Simulation summary

Within hybrid DFT (HSE06), Al on Si's site next to Al on Si's site in 3C-SiC (F-43m) (3C polytype, charge -1, spin 1/2, about C2v symmetry, nucleus: C with 2 Si at 1.83 Å and 2 Al at 2.01 Å, with the most spin) is found to have a smallest-magnitude principal value of the ¹³C hyperfine tensor of -11.7 MHz, a middle principal component of the carbon-13 HFC tensor (ordered by magnitude) of -12.2 MHz, a ¹³C hyperfine principal value A_zz (largest in magnitude) of 106 MHz and a core spin-polarisation contribution to the ¹³C Fermi contact term of -45.3 MHz.
A substitutional Be impurity next to a substitutional Sn impurity (Be_C–Sn_C) in diamond (C) (charge +1, spin 1/2, about Cs symmetry, nucleus: C with 4 C at 1.52 to 1.56 Å, 1.52 Å from the atom with the most spin, mean of 2 alike) was studied in hybrid DFT (HSE06), where its smallest-magnitude principal value of the ¹³C hyperfine tensor equals -1.53 MHz, its middle principal component of the carbon-13 HFC tensor (ordered by magnitude) equals -9.49 MHz, its ¹³C hyperfine principal value A_zz (largest in magnitude) equals -10.2 MHz and its core spin-polarisation contribution to the ¹³C Fermi contact term equals -2.17 MHz.